Calculations on COOH adsorbed on Ru/Si-terminated CsCl-type RuSi(110) with RPBE//rev-vdW-DF2 (remark: the same calculation in rev-vdW-DF2 missed its lab check) yield a formation energy relative to H₂O(g), CH₄(g) and H₂(g) of 2.27 eV.

Calculations on interstitial H (Hᵢ) in HZO in Pc (ordered alloy, lowest-energy configuration for each charge state) with DFT (r2SCAN) (remark: not checked against measurements) yield a lowest diagonal component of the elastic dipole tensor in its principal axes, for charge state +1 and a Fermi level at the valence band edge (positive if it swells the crystal) of -1.9 eV, an intermediate principal value of the elastic dipole tensor (positive = expansive) for charge state +1, Fermi level at the VBM of 3.1 eV and a P1 in the +1 charge state for EF = Ev (elastic dipole principal values ordered P1 ≥ P2 ≥ P3, positive for dilatation of the crystal) of 5.4 eV.

With PBEsol on HSE06 geometries, we obtain for a F atom occupying an O lattice site (FO) in monoclinic zirconia (charge 0, spin 1/2, on the O site with 3 Zr at a mean 2.09 Å, about C1 symmetry, nucleus: Zr with 7 O at 2.08 to 2.27 Å, 3.25 Å from the atom with the most spin) (remark: hardly checked against measurements for such a metal; much of the isotropic part may be the PAW potential's error; the isotropic part is numerically unsure by about 3 MHz; the orbital term is left out, and may be large; the isotropic part lacks core polarization) an a_iso(⁹¹Zr) of 20.9 MHz.

Calculations on a Mo atom occupying a Ta lattice site (MoTa) in LiNbO3-type lithium tantalate with hybrid DFT (HSE06) (remark: this charge state isn't settled) yield a r_min(Mo–O), charge state q = -2 of 2.06 angstrom, an off-center distance of the Mo dopant, charge state -2 of 0.09 angstrom, a r_min(Mo–O), charge state q = -3 of 2.06 angstrom and an off-center distance of the Mo dopant, charge state -3 of 0.09 angstrom.

Calculations on F on N's site in wurtzite InN in P63mc (charge +2, no free-carrier scattering, 1e20 defects/cm³) with HSE06 (partly with r2SCAN force constants) + T-matrix and Boltzmann transport (remark: the same calculation in r2SCAN missed its lab check on dopants that give free carriers) yield a ⟨τph-def⁻¹⟩ at 0.5 THz (mass difference only) of 3.3e-05 ns⁻¹, a ⟨τph-def⁻¹⟩ at 1 THz (mass difference only) of 0.00052 ns⁻¹, a ⟨τph-def⁻¹⟩ at 1.5 THz (mass difference only) of 0.0026 ns⁻¹, a ⟨τph-def⁻¹⟩ at 2 THz (mass difference only) of 0.0083 ns⁻¹, a ⟨τph-def⁻¹⟩ at 3 THz (mass difference only) of 0.063 ns⁻¹ and a ⟨τph-def⁻¹⟩ at 4 THz (mass difference only) of 0.044 ns⁻¹.

Calculations on an isolated neutral Na–Cr atom pair (lowest potential curve found, separated-atom asymptote set to zero) with scalar-relativistic MP2 (remark: not checked against measurements) yield an interaction energy ΔE_int at 1.6 Å of 5.166 eV and an interaction energy ΔE_int at 1.8 Å of 2.509 eV.

With r2SCAN+rVV10, we obtain for the reaction Ru(tmm)(CO)3 → Ru(tmm)(CO)2* + CO (Ru(tmm)(CO)3 = tricarbonyl(trimethylenemethane)ruthenium) at a full inhibitor layer of butylphosphonic acid (bound by BuPO3H2 + OH* → PC4H10O3* + H2O; 3.3 per nm²), less one molecule per cell, on a-HfO₂ with an OH site density of 6.7 sites/nm² (1.19 nm² surface unit cell) (remark: not checked against measurements; an unconfirmed saddle; one patch of a glass that a learned potential made) a ΔETS (vs. separated reactants) of 1.36 eV, an activation barrier from the adsorbed state of 2.13 eV and a shift of the transition-state energy by the inhibitor, inhibited less uninhibited surface, each at its best site of 0.65 eV.

Calculations on the W/o-Hf₀.₅Zr₀.₅O₂/W stack in short circuit ((001)-oriented Pca2_1 film, (110)-oriented metal) (8 cation layers, chemically ordered alloy, body-centered cubic W strained into lattice match with the film, sharp-interface monodomain model, P relative to Fm-3m fluorite, top-interface O excess of 1/6 per terminating cation, polarized from bottom to top) with r2SCAN+rVV10 (remark: not checked against measurements; includes any change in the interface's reconstruction) yield an oxidation energy of the stoichiometric interface (relative to O₂ at 0 K, uncorrected) of -4.41 eV per O added.

Calculations on missing oxygen atom in amorphous Ga-Zn oxide with an Ga-to-Zn atomic ratio of 1:5 (realization no. 4 of the 150-atom cell, electron chemical potential at the CBM, atomic reference ½O₂) with HSE06 (relaxed in HSE06) (remark: a learned potential made the glass; not checked against measurements) yield a formation energy of the most stable site plus percolation barrier for migration, charge +2 of 4.65 eV.

Calculations on a La atom occupying a Nb lattice site (LaNb) in trigonal lithium niobate with DD-RSH-CAM yield a maximum stable charge state, q_max of 4 e and a lowest stable charge state of -2 e.

With DFT (r2SCAN), we obtain for substitutional Zn (ZnSi) in silicon-I (charge-neutral, N↑ − N↓ = 2) (remark: rough, as its electronic state depends on the k-points) a Zn displacement from the ideal lattice site of 0.06 angstrom.

With r2SCAN ΔSCF on HSE06 geometries, we obtain for an O atom (bonded to 3 Al at 1.80 to 1.90 Å; 1.9 Å from the defect's centre; 3.8 Å into the amorphous Al2O3 from the interface) at an O vacancy (charge +2; 5.1 Å into the amorphous Al2O3 from the interface) in a stack of amorphous Al2O3 on amorphous InGaZn4O7 (remark: atoms' shifts narrowly missed their lab check; one small model of the interface; includes a wider rearrangement of the stack; includes this model's interface dipole) an O 1s BE shift (reference: mean peak position inside the amorphous InGaZn₄O₇, defect absent) of 2.57 eV.

Calculations on the gas-phase ion-pair formation e⁻ + OsO3F → OsO3⁺ + F⁻ + e⁻ with B2GP-PLYP-D3(BJ)//ωB97X-D3(BJ) (remark: not checked against measurements; spin-contaminated) yield a thermodynamic threshold (T = 0 K) of 10.49 eV.

Calculations on a near-interface O vacancy with 2 incorporated H atoms in an amorphous Al₂O₃/bixbyite In₂O₃(001) stack (at a depth of 0.1 Å in amorphous Al₂O₃ from interface 1) with hybrid DFT (HSE06) (remark: one site in one model; shallow levels aren't counted; the passivant doesn't stay bonded at the defect; the defect moves or rebonds away from this site; includes a wider rearrangement of the stack) yield a stable charge state across the band gap of bixbyite In₂O₃ of 4 e.

With DD-PBE0, we obtain for N on O's site in amorphous In-Zn oxide (In:Zn = 5:1) (at an O site originally bonded to In at 2.09 Å, In at 2.14 Å, In at 2.19 Å) (remark: a learned potential made the glass; not checked against measurements, and a related check on crystals missed; one site in one model) a (+/−) charge transition level below the CBM of 0.11 eV and a (+/−) charge transition level above the VBM of 2.36 eV.

Calculations on dissociative electron attachment to gas-phase SiFCl₃ yielding SiFCl₂⁻ + Cl with B2GP-PLYP-D3(BJ)//ωB97X-D3(BJ) (remark: not checked against measurements) yield a thermodynamic threshold (T = 0 K) of 2.00 eV.